Computed values

Within DFT-LDA, rutile TiO2 codoped with 1 In_Ti and 1 P_Ti per 8 f.u. (most stable configuration found, cell and ions fully relaxed, Cm symmetry, ideal rutile axes (a ≤ b)) (remark: not checked against measurements; undoped rutile TiO2 comes out much too soft; includes local shifts around the defects) is found to have a mean polar displacement of Ti along a of 0.027 Å, a mean polar displacement of Ti along b of 0.027 Å and a mean polar displacement of Ti along c of 0.036 Å.

TiO2 in the rutile structure ((100) film coherently strained to WO2, space group C2, axes of the ideal rutile cell) was studied in DFT-LDA (remark: not checked against measurements; one mode may be slightly unstable; undoped rutile TiO2 comes out much too soft), where its mean polar displacement of Ti along a equals 0.000 Å, its mean polar displacement of Ti along b equals 0.000 Å, its mean polar displacement of Ti along c equals 0.001 Å and its ionic polarization from formal charges equals 0.2 μC/cm².

Within DFT-LDA, anatase-phase TiO2 in which 2 Sc and 1 W replace Ti atoms in a cell of 8 formula units (minimum-energy configuration among those tried, stress σ = 0, SG Cm, ideal anatase axes a ≤ b) (remark: not checked against measurements; functionals disagree on whether it's polar; includes local shifts around the defects) is found to have a mean polar displacement of Ti along a of 0.000 Å, a mean polar displacement of Ti along b of 0.023 Å and a mean polar displacement of Ti along c of 0.019 Å.

Within DFT (PBEsol), rutile TiO2 with 1 Al for Ti and 1 interstitial H in 8 formula units (lowest arrangement found, (001) film at 0% biaxial strain, space group P1, the ideal rutile cell's axes a ≤ b) (remark: not checked against measurements; undoped rutile TiO2 comes out much too soft; includes local shifts around the defects) is found to have a mean polar displacement of Ti along a of 0.046 Å, a mean polar displacement of Ti along b of 0.004 Å, a mean polar displacement of Ti along c of 0.053 Å and an ionic polarization from formal charges of 11.9 μC/cm².

Within DFT (PBEsol), the perovskite polymorph of BaTiO3 ((111) film clamped to the lattice of SrRuO3, space group R3m, pseudocubic axes a ≤ b ≤ c) (remark: not checked against measurements) is found to have a mean polar displacement of Ti along a of 0.079 Å, a mean polar displacement of Ti along b of 0.079 Å and a mean polar displacement of Ti along c of 0.079 Å.

anatase TiO2 with 4 interstitial H and 1 Ti vacancy in 8 formula units (lowest in energy of the arrangements tried, cell shape and volume relaxed, space group P1, parent anatase cell axes with a ≤ b) was studied in r2SCAN+rVV10 (remark: not checked against measurements; includes local shifts around the defects), where its mean polar displacement of Ti along a equals 0.008 Å, its mean polar displacement of Ti along b equals 0.021 Å, its mean polar displacement of Ti along c equals 0.026 Å and its ionic polarization from formal charges equals 4.5 μC/cm².

Within DFT (PBEsol), (Sc, Ta) co-doped CaTiO3 perovskite (1 Sc and 1 Ta on Ti sites per 8 f.u.) (stress-free P1 cell, most stable ordering found, pseudocubic frame with a ≤ b ≤ c) (remark: not checked against measurements; includes local shifts around the defects) is found to have a mean polar displacement of Ti along a of 0.019 Å, a mean polar displacement of Ti along b of 0.003 Å and a mean polar displacement of Ti along c of 0.064 Å.

Within DFT-LDA, Y-substituted SrTiO3 perovskite (2 Y replacing Sr, 1 Sr vacancy, 4-f.u. cell) (lowest-energy configuration found, zero stress, space group Pm, pseudocubic axes with a ≤ b ≤ c) (remark: not checked against measurements; omits the quantum motion that keeps real SrTiO3 non-polar; includes local shifts around the defects) is found to have a mean polar displacement of Ti along a of 0.039 Å, a mean polar displacement of Ti along b of 0.128 Å and a mean polar displacement of Ti along c of 0.000 Å.

Within DFT-LDA, Sr-doped anatase TiO2 with 1 Sr substituting for Ti and 1 oxygen vacancy per 12 formula units (lowest in energy of the arrangements tried, cell shape and volume relaxed, space group P1, parent anatase cell axes with a ≤ b) (remark: not checked against measurements; the anatase cell is partly reconstructed; includes local shifts around the defects) is found to have a mean polar displacement of Ti along a of 0.051 Å, a mean polar displacement of Ti along b of 0.004 Å, a mean polar displacement of Ti along c of 0.039 Å and an ionic polarization from formal charges of 13.6 μC/cm².

Within r2SCAN+rVV10, Ba-site-substituted BaTiO3 in the perovskite structure (5 Ca per 8 f.u.) (Pmm2 (No. 25), one unstressed SQS cell, pseudocubic setting with a ≤ b ≤ c) (remark: not checked against measurements; the perovskite cell's tilts and polarity may come from its cation order; includes local shifts around the defects) is found to have a mean polar displacement of Ti along a of 0.000 Å, a mean polar displacement of Ti along b of 0.000 Å and a mean polar displacement of Ti along c of 0.199 Å.

Within DFT-LDA, the perovskite polymorph of PbTiO3 (Amm2 phase, (001) film biaxially strained by +1%, pseudocubic setting with a ≤ b) (remark: not checked against measurements) is found to have a mean polar displacement of Ti along a of 0.174 Å, a mean polar displacement of Ti along b of 0.174 Å and a mean polar displacement of Ti along c of 0.000 Å.

Hf-substituted anatase TiO2 (5 Hf on Ti sites per 8 formula units) (one SQS realization, zero-stress geometry, s.g. P2, axes in the parent anatase setting with a ≤ b) was studied in DFT (PBEsol) (remark: not checked against measurements; includes local shifts around the defects), where its mean polar displacement of Ti along a equals 0.002 Å, its mean polar displacement of Ti along b equals 0.002 Å, its mean polar displacement of Ti along c equals 0.000 Å and its ionic polarization from formal charges equals 0.1 μC/cm².